We ran r²SCAN on Zr₆Si₂B (P6̄2m, No. 189) and found that its volume is 18.7 Å³/atom.